Computed values

Formula & Symmetry & System & Method & Remark & Result \\
\hline
AuAgIn & F-43m & - & PBEsol & - & calculated band gap 0.00 eV \\
Ta$_6$BSi$_2$ & P$\bar{6}$2m & - & PBE & - & density of states at the Fermi level 0.978 states/eV per atom \\
KNbS3 & R3m & - & PBE & - & formation energy -0.98 eV/atom \\
MgSnSb$_2$ & R3m & - & PBE+D3(BJ) & - & volume 34.1 Å³/atom \\
ordered Mg$_{0.25}$Zn$_{0.75}$S & P3m1 & +0.75% biaxial strain in the (0001) plane & PBEsol & without LO-TO splitting & highest zone-center phonon 384 cm-1 \\
MoSeTe & P$\bar{6}$m2 & -2% biaxial strain in the (0001) plane & LDA & - & volume 20.8 Å³/atom \\
Pb4S3Se & R-3m & -1.6% uniaxial strain along [0001] & PBE0 & - & calculated band gap 1.33 eV \\
MnFeCo6 & P4/mmm & -0.8% uniaxial strain along [110] & MACE-MPA-0 (machine-learned potential) & - & volume 11.2 Å³/atom \\